Computed values

C21H15BiO6 (space group R3) / r2SCAN+rVV10 / H 1s orbital occupancy per atom 0.7 / band center ε_1s − E<sub>VBM</sub> of occupied H states -5.04 eV / C 2p orbital occupancy per atom 2.7 / band center ε_2p − E<sub>VBM</sub> of occupied C states -4.10 eV / Bi 6s orbital occupancy per atom 1.9 / band center ε_6s − E<sub>VBM</sub> of occupied Bi states -8.37 eV
rhombohedral Tl<sub>3</sub>ScPu<sub>3</sub>S<sub>8</sub> (space group R-3m) / r2SCAN+rVV10 / Tl 6s orbital occupancy per atom 1.9 / occupied Tl 6s band center relative to the Fermi level -4.84 eV / Tl 6p orbital occupancy per atom 0.9 / Sc 3d orbital occupancy per atom 1.5 / Pu 6d orbital occupancy per atom 2.2 / Pu 5f orbital occupancy per atom 5.2
orthorhombic Ti<sub>3</sub>VGa<sub>2</sub> (space group Cmmm) / r2SCAN / Ti 3d orbital occupancy per atom 2.9 / occupied Ti 3d band center relative to the Fermi level -1.51 eV / V 3d orbital occupancy per atom 3.9 / occupied V 3d band center relative to the Fermi level -1.40 eV / Ga 4s orbital occupancy per atom 1.2 / occupied Ga 4s band center relative to the Fermi level -6.87 eV
hexagonal Cs<sub>5</sub>AuP<sub>2</sub> (space group P6<sub>3</sub>/mmc) / r2SCAN+rVV10 / Cs 5p orbital occupancy per atom 5.9 / band center ε_5p − E<sub>VBM</sub> of occupied Cs states -10.28 eV / Au 5d orbital occupancy per atom 9.7 / band center ε_5d − E<sub>VBM</sub> of occupied Au states -4.16 eV / P 3p orbital occupancy per atom 4.6 / band center ε_3p − E<sub>VBM</sub> of occupied P states -1.16 eV
Mn2FeB2 (space group P4/mbm) / r2SCAN / Mn 3d orbital occupancy per atom 5.8 / occupied Mn 3d band center relative to the Fermi level -2.55 eV / Fe 3d orbital occupancy per atom 6.8 / occupied Fe 3d band center relative to the Fermi level -2.47 eV / B 2p orbital occupancy per atom 2.7 / occupied B 2p band center relative to the Fermi level -4.65 eV
C9H9N3O6RbS2V (space group P-1) / r2SCAN+rVV10 / O 2p orbital occupancy per atom 4.6 / band center ε_2p − E<sub>VBM</sub> of occupied O states -3.51 eV / N 2p orbital occupancy per atom 2.8 / band center ε_2p − E<sub>VBM</sub> of occupied N states -5.47 eV / H 1s orbital occupancy per atom 0.6 / band center ε_1s − E<sub>VBM</sub> of occupied H states -6.15 eV
monoclinic Ca<sub>2</sub>Ag<sub>3</sub>F<sub>8</sub> (space group C2/m) / r2SCAN / Ag 4d orbital occupancy per atom 9.7 / occupied Ag 4d band center relative to the Fermi level -1.98 eV / F 2p orbital occupancy per atom 5.7 / occupied F 2p band center relative to the Fermi level -3.37 eV
triclinic Ho<sub>2</sub>CuGe<sub>4</sub>O<sub>12</sub> (space group P-1) / r2SCAN+U / Ge 4p orbital occupancy per atom 1.0 / band center ε_4p − E<sub>VBM</sub> of occupied Ge states -4.24 eV / O 2p orbital occupancy per atom 5.0 / band center ε_2p − E<sub>VBM</sub> of occupied O states -2.49 eV
monoclinic ordered K<sub>1.5</sub>Na<sub>0.5</sub>TlI<sub>3</sub> (space group C2/m) / r2SCAN+rVV10 / K 3p orbital occupancy per atom 6.0 / band center ε_3p − E<sub>VBM</sub> of occupied K states -12.86 eV / Tl 6s orbital occupancy per atom 2.0 / band center ε_6s − E<sub>VBM</sub> of occupied Tl states -3.65 eV / Tl 6p orbital occupancy per atom 1.0 / I 5p orbital occupancy per atom 5.6
clinopyroxene CaMnGe<sub>2</sub>O<sub>6</sub> / r2SCAN+U / O 2p orbital occupancy per atom 5.1 / band center ε_2p − E<sub>VBM</sub> of occupied O states -4.12 eV
heterosite FePO<sub>4</sub> / r2SCAN+U / Fe 3d orbital occupancy per atom 5.6 / band center ε_3d − E<sub>VBM</sub> of occupied Fe states -5.69 eV / P 3p orbital occupancy per atom 1.0 / band center ε_3p − E<sub>VBM</sub> of occupied P states -5.07 eV / O 2p orbital occupancy per atom 5.1 / band center ε_2p − E<sub>VBM</sub> of occupied O states -2.93 eV
hexagonal Li<sub>5</sub>Ni<sub>3</sub>N<sub>3</sub> (space group P-62m) / r2SCAN / Ni 3d orbital occupancy per atom 8.6 / occupied Ni 3d band center relative to the Fermi level -2.07 eV / N 2p orbital occupancy per atom 4.5 / occupied N 2p band center relative to the Fermi level -4.38 eV
trigonal ordered Cs<sub>0.5</sub>Rb<sub>0.5</sub>SnBi (space group P3m1) / r2SCAN+rVV10 / Cs 5p orbital occupancy per atom 5.9 / band center ε_5p − E<sub>VBM</sub> of occupied Cs states -10.11 eV / Rb 4p orbital occupancy per atom 6.0 / band center ε_4p − E<sub>VBM</sub> of occupied Rb states -12.57 eV / Sn 5s orbital occupancy per atom 1.7 / band center ε_5s − E<sub>VBM</sub> of occupied Sn states -6.83 eV
monoclinic Y<sub>4</sub>Au<sub>2</sub>In<sub>5</sub> (space group P2/m) / r2SCAN / In 5p orbital occupancy per atom 2.2 / occupied In 5p band center relative to the Fermi level -2.42 eV
orthorhombic La<sub>10</sub>NiSi<sub>5</sub> (space group Fmm2) / r2SCAN / Si 3p orbital occupancy per atom 2.9 / occupied Si 3p band center relative to the Fermi level -1.97 eV
orthorhombic Ba(OCN)I (space group Pnma) / r2SCAN / Ba 5p orbital occupancy per atom 6.0 / band center ε_5p − E<sub>VBM</sub> of occupied Ba states -11.37 eV / C 2p orbital occupancy per atom 1.9 / band center ε_2p − E<sub>VBM</sub> of occupied C states -4.96 eV / O 2p orbital occupancy per atom 4.7 / band center ε_2p − E<sub>VBM</sub> of occupied O states -4.59 eV
rhombohedral KFe<sub>3</sub>(SeO<sub>4</sub>)<sub>2</sub>(OH)<sub>6</sub> (space group R-3m) / r2SCAN+U / Se 4p orbital occupancy per atom 1.4 / band center ε_4p − E<sub>VBM</sub> of occupied Se states -6.36 eV / O 2p orbital occupancy per atom 5.0 / band center ε_2p − E<sub>VBM</sub> of occupied O states -3.36 eV
Zr3S (space group I-4) / r2SCAN / Zr 4d orbital occupancy per atom 3.2 / occupied Zr 4d band center relative to the Fermi level -1.76 eV / S 3p orbital occupancy per atom 4.4 / occupied S 3p band center relative to the Fermi level -5.99 eV
hexagonal Y<sub>3</sub>Mg<sub>3</sub>ZnGa<sub>2</sub> (space group P-62m) / r2SCAN / Ga 4p orbital occupancy per atom 3.0 / occupied Ga 4p band center relative to the Fermi level -1.55 eV
triclinic Sc<sub>3</sub>MgZr<sub>4</sub> (space group P-1) / r2SCAN / Sc 3d orbital occupancy per atom 1.8 / occupied Sc 3d band center relative to the Fermi level -0.99 eV / Zr 4d orbital occupancy per atom 3.2 / occupied Zr 4d band center relative to the Fermi level -1.30 eV
rhombohedral Ca<sub>2</sub>Au<sub>6</sub>Zn<sub>3</sub> (space group R-3c) / r2SCAN / Au 5d orbital occupancy per atom 9.8 / occupied Au 5d band center relative to the Fermi level -4.77 eV / Zn 3d orbital occupancy per atom 10 / occupied Zn 3d band center relative to the Fermi level -7.73 eV
monoclinic Mg<sub>8</sub>In<sub>2</sub>Sb (space group C2/m) / r2SCAN / Sb 5p orbital occupancy per atom 4.6 / occupied Sb 5p band center relative to the Fermi level -3.45 eV
orthorhombic MgIr<sub>4</sub>B<sub>3</sub> (space group Pmmm) / r2SCAN / Ir 5d orbital occupancy per atom 7.9 / occupied Ir 5d band center relative to the Fermi level -3.79 eV / B 2p orbital occupancy per atom 2.5 / occupied B 2p band center relative to the Fermi level -5.26 eV
orthorhombic LaCeTi<sub>2</sub>O<sub>6</sub> (space group Pmn2<sub>1</sub>) / r2SCAN+U / La 5d orbital occupancy per atom 1.2 / band center ε_5d − E<sub>VBM</sub> of occupied La states -5.52 eV / La 4f orbital occupancy per atom 0.2 / band center ε_4f − E<sub>VBM</sub> of occupied La states -4.37 eV / Ce 5d orbital occupancy per atom 1.2 / band center ε_5d − E<sub>VBM</sub> of occupied Ce states -5.51 eV